Simulation summary

monoclinic ordered Hg0.2Zn0.7Cd0.1S0.4Se0.6 (#8) by HSE06 hybrid DFT (remark: doubtful: it includes the strain energy of another functional's geometry) → mixing enthalpy with respect to R3m HgZn4S2Se3 and R3m HgCd4S2Se3 6.465 meV per atom
Hg2ZnCd7S4Se6 (Cm) by GGA-PBEsol → mixing enthalpy with respect to R3m HgZn4S2Se3 and R3m HgCd4S2Se3 1.859 meV per atom